DFT results

Crystal, Symmetry, System, Functional, Result
trigonal CrSeTe, "P3m1, #156", under +1.5% shear between [0001] and [11-20], rev-vdW-DF2, mean distance to the nearest neighbour 2.543 Å; shortest distance from Te to its first shell of neighbours 2.715 Å; longest distance from Te to its first shell of neighbours 2.721 Å
trigonal Ga3InSe3S, "P3m1, #156", under +3% shear between [11-20] and [0001], PBE+D3(BJ), mean distance to the nearest neighbour 2.487 Å; shortest distance from Se to its first shell of neighbours 2.485 Å; longest distance from Se to its first shell of neighbours 2.608 Å